Calculated properties

Task: estimate the PET-OMat-S (machine-learned potential) result for the ordered KCl0.5Br0.5(110) surface (P4/mmm) (film 6.6 angstroms in thickness).
Answer: surface energy 0.10 J/m²

Task: estimate the PET-OMat-S (machine-learned potential) result for the Ga2InN3(100) surface (Cmc21) (film 15.0 angstroms in thickness).
Answer: surface energy 1.51 J/m²

Task: estimate the r2SCAN meta-GGA result for the PtPdF6(11-20) surface (R-3) (film 5.3 angstroms in thickness) (remark: doubtful: it includes the strain energy of another functional's geometry).
Answer: surface energy 0.79 J/m²

Task: estimate the DFT (PBEsol) result for the CuBa2O3(001) surface (Immm) (film 6.5 angstroms in thickness).
Answer: surface energy 0.45 J/m²

Q: What does WC give for the L12 FeNi3(111) surface (Pm-3m) (film 8.0 angstroms in thickness) (remark: doubtful: it includes the strain energy of another functional's geometry)?
A: The surface energy is 2.69 J/m².

In experiments on Au (fcc, Fm-3m), the mean surface energy is 1.4 J/m².
Q: What does PW91 give for the body-centered cubic Au(110) surface (film 11.7 angstroms in thickness)?
A: The surface energy is 1.09 J/m².

Task: estimate the PET-OMat-S+D3(BJ) (machine-learned potential) result for the ordered In0.5Al0.5P(100) surface (P-4m2) (film 6.0 angstroms in thickness).
Answer: surface energy 0.99 J/m²

Task: estimate the MACE-MPA-0 (machine-learned potential) result for the Ga2NAs(11-20) surface (P3m1) (film 9.0 angstroms in thickness).
Answer: surface energy 0.13 J/m²

Task: estimate the PET-OMat-S (machine-learned potential) result for the wurtzite AlAs(10-10) surface (P63mc) (film 7.0 angstroms in thickness).
Answer: surface energy 0.62 J/m²

Task: estimate the LAK result for the MgCaF4(010) surface (Cmmm) (film 14.3 angstroms in thickness) (remark: doubtful: it includes the strain energy of another functional's geometry).
Answer: surface energy 0.70 J/m²

Task: estimate the DFT (PBEsol) result for the (100) surface of HfTiO4 (C2/m) (10.1 Å film).
Answer: surface energy 1.05 J/m²

Q: What does PET-OMat-S (machine-learned potential) give for the PtZrGe(110) surface (F-43m) (film 6.5 angstroms in thickness)?
A: The surface energy is 1.75 J/m².

Q: What does DFT (PBE) give for the ZnSnSeTe(11-20) surface (R3m) (film 4.1 angstroms in thickness)?
A: The surface energy is 0.12 J/m².

Q: What does DFT (PBEsol) give for the B1 RbCl(001) surface (film 19.6 angstroms in thickness)?
A: The surface energy is 0.12 J/m².

Task: estimate the DFT (PBEsol) result for the FeCo3(111) surface (Pm-3m) (film 4.0 angstroms in thickness).
Answer: surface energy 2.55 J/m²

Q: What does DFT (PBEsol) give for the NiFeB(010) surface (Ima2) (film 10.0 angstroms in thickness)?
A: The surface energy is 3.21 J/m².